First-principles data

Within WC, BaNi₃Ag₂ intermetallic (P6/mmm, no. 191) is found to have a theoretical band gap of 0.0 eV.
AgAu₂TeSe₃I (Cm, no. 8) (lattice parameters set to AgAu₂TeSe₃Br values) was studied in AK13, where its theoretical band gap equals 1.1 eV.
Within mBEEF, ordered Hf₀.₅Zr₀.₂₅Ti₀.₂₅O₂ (Cmm2, no. 35) is found to have a theoretical band gap of 3.1 eV.
Within HSE, niobium nickel silicide (NbNi₂Si₃) (P4̄m2, no. 115) (lattice parameters set to VNi₂Si₃ values) is found to have a theoretical band gap of 0.0 eV.
Within GW (G0W0@r2SCAN), zincblende beryllium selenide (F4̄3m, no. 216) is found to have a theoretical band gap of 4.0 eV. Experimentally, BeSe (F-43m) has a band gap of 4.0 eV.
Within HSE, Ra2ZrSnO6 (Fm-3m) is found to have a theoretical band gap of 5.6 eV.
AuAg3 (I4/mmm) (-2% biaxial strain in the (001) plane) was studied in HSE, where its theoretical band gap equals 0.0 eV.
cesium gold phosphide (Cs₃Au₃P₂) (R3̄m, no. 166) was studied in DD-PBE0, where its theoretical band gap equals 2.0 eV.
Within SCAN0, GaAl₅P₃Sb₃ (Pmm2, no. 25) is found to have a theoretical band gap of 1.6 eV.
RbK₂H₂F (I4/mmm, no. 139) was studied in LAK, where its theoretical band gap equals 4.2 eV.
Al₄NP₂Sb (P4̄m2, no. 115) (-0.8% equibiaxial strain in (110)) was studied in HSE, where its theoretical band gap equals 0.8 eV.
magnesium titanium oxide (Mg₆TiO₈) (Fm3̄m, no. 225) (under uniaxial strain of +1.5% in the [001] direction, other dimensions fixed) was studied in HSE, where its theoretical band gap equals 5.5 eV.